Q: What does DFT (PBEsol) give for NbMoN2 (space group P3m1)?
A: The near-Fermi-level density of states (DOS, window half-width ≈ 0.4 eV) is 0.391 states/eV per atom.

Task: estimate the DFT (r2SCAN) result for ScZnAlO4 (space group R3m) (+2% biaxial strain in the (0001) plane).
Answer: energy relative to the unstrained structure 7.977 meV per atom and mean biaxial stress (tension positive) 5.791 GPa

Task: estimate the GW (G₀W₀@PBE) result for wurtzite gallium monoarsenide (space group P6<sub>3</sub>mc, no. 186) (+6.75% shear strain between [11-20] and [1-100]).
Answer: theoretical E<sub>g</sub> 0.94 eV
Measurements on unstrained GaAs (phase not stated) find a band gap of 1.42 eV (300 K, from Varshni fit).

Q: What does AM05 give for Ba2MgF6 (space group P-3m1)?
A: The theoretical E<sub>g</sub> is 5.23 eV.